Simulation summary

Within DFT (PBEsol), Hf4ZrO10 [C2/m] (external pressure of 10 GPa) is found to have a distance from hafnium to the furthest atom in its first coordination sphere of 2.155 Å and a relative change in volume ΔV/V0 of -3.401 %.
Within DFT (PBE), Sr3Ni2O5 [Immm] (-1.2% (100) biaxial strain) is found to have a magnetic moment of 0.05 μB/atom.
Within DFT (PBE), HfZrSi2O8 [I-4m2] is found to have a calculated Eg (direct) of 5.350 eV.
Within WC, LaRu3Si2 [P6/mmm] is found to have a mean density of states in a window of roughly ±0.2 eV centred on EF of 0.952 states/eV per atom.
PtCu5Sn6 [C2/m] ((001) biaxial strain, ε∥ = +3%, ε⊥ = 0) was studied in MACE-MPA-0 (machine-learned potential), where its E(ε) − E(0) equals 16.46 meV/atom and its avg. in-plane stress (+ = tension) equals 4.075 GPa.
When SnO2 (tetragonal, P42/mnm) is measured, the formation enthalpy is -580.7 kJ/mol (298 K). Within DFT (PBEsol), anatase-type stannic oxide [I41/amd] is found to have an E_f of -1.70 eV per atom.
Within revPBE+D3(BJ), MgCdZn2S4 [Pm] (remark: doubtful: it includes the strain energy of another functional's geometry) is found to have an E_f of -0.98 eV per atom.
YAlN2 [P4/mmm] was studied in MACE-MPA-0 (machine-learned potential) (remark: without LO-TO splitting), where its highest-frequency Γ mode without LO–TO splitting equals 568 cm-1.
Within DFT (PBE), AuCuSn8 [C222] is found to have a volume per atom of 26.0 A^3/atom.
Within DFT (PBE), Cu4SbAs [P4mm] (+1.5% biaxial strain in the (001) plane) (remark: doubtful) is found to have an avg. in-plane stress (+ = tension) of 1.865 GPa.
Within DFT (PBEsol), Cs2Cd2Br3F3 [R-3m] is found to have a compression modulus of 41 GPa.
Within DFT (PBEsol), In2TaVO8 [Amm2] is found to have a calculated electronic band gap of 3.20 eV.
GaAl3AsSb3 [Cm] (+1% (100) biaxial strain) was studied in DFT (PBEsol), where its volume per atom equals 27.9 A^3/atom.
Within PBE+D3(BJ), MoW3S8 [Imm2] (-1.6% (001) biaxial strain) (remark: doubtful) is found to have an electron effective mass of 0.50 m_e.
SrNi2O4 [Pnma] was studied in DFT (r2SCAN), where its largest atomic spin magnetic moment equals 1.110 Bohr magnetons.
Hf3ZrSe8 [P-42m] was studied in DFT (PBEsol) (remark: doubtful), where its hole conductivity effective mass (directional harmonic mean) equals 0.622 m_e.
Sr2Ti2Sb2OF2 [I4/mmm] (+1% biaxial strain in the (001) plane) was studied in PET-OMat-S (machine-learned potential), where its volume per atom equals 20.4 A^3/atom.
Within DFT (PBE), W3MoSi8 [Cmmm] (+0.5% biaxial strain in the (100) plane) is found to have an E(ε) − E(0) of 1.115 meV/atom and an avg. in-plane stress (+ = tension) of 2.700 GPa.
Within DFT (PBEsol), HgMgSeTe [P4/mmm] is found to have an E_f of -0.54 eV per atom.
As measured, unstrained ZnSnO3 (R3c) has a band gap of 3.4 eV. ZnSnO3 (zinc metastannate) [R3c] (+3% (0001) biaxial strain) was studied in HSE06@PBE, where its calculated electronic band gap equals 2.43 eV.
An atomically thin sheet of ScGe2SbS5 was studied in SCAN (remark: doubtful), where its valence band maximum below the vacuum level equals 6.64 eV.
Within DFT (PBE), Ge6SiO8 [P63mc] (remark: doubtful) is found to have a hole conductivity effective mass (directional harmonic mean) of 3.058 m_e.
Within DFT (PBE), MnFe4Ni11 [Cm] is found to have a unit cell dimension a of 7.993 Å, a b of 3.547 Å, a lattice parameter c of 12.83 Å, a density ρ of 8.509 g/cc, an average nearest-neighbor distance of 2.488 Å and a cell angle beta (conventional cell) of 97.48 deg.
HfSeTe [P21/m] was studied in PBE+D3(BJ), where its density ρ equals 7.890 g/cc and its average nearest-neighbor distance equals 2.730 Å.
Within PET-MAD-S 1.6 (machine-learned potential), RbGeBr2I [P4/mmm] (external pressure of 4 GPa) is found to have a volume per atom of 31.5 A^3/atom.
Within non-SCC DFTB (tight binding), orthorhombic tridymite (silicon dioxide) [C2221] (-2% (001) biaxial strain) is found to have a lowest zone-center optical phonon frequency (negative if imaginary) of 59.82 cm-1.
Hg4SSeTe2 [R3m] was studied in Stillinger-Weber (force field), where its lowest zone-center optical phonon frequency (negative if imaginary) equals 28.40 cm-1.
Na4BrCl3 [Pm-3m] (+4.5% biaxial strain in the (001) plane) was studied in revPBE+D3(BJ), where its volume per atom equals 24.7 A^3/atom.
Ag2SiO3 (silver metasilicate) [Cmcm] was studied in MACE-MPA-0 (machine-learned potential), where its E_f equals -1.51 eV per atom.
Within WC, PtTe [P42/mmc] is found to have a lowest zone-center optical phonon frequency (negative if imaginary) of 64.25 cm-1.
Mg3CdF8 [Cmmm] (+3% [100] uniaxial strain) was studied in DFT (PBEsol), where its electron effective mass equals 0.56 m_e.
FeZnAsCl [Cm] was studied in PBE+D3(BJ), where its density ρ equals 4.318 g/cc, its average nearest-neighbor distance equals 2.379 Å, its unit cell dimension a equals 14.53 Å, its b equals 4.037 Å, its lattice parameter c equals 6.905 Å and its cell angle beta (conventional cell) equals 118.4 deg.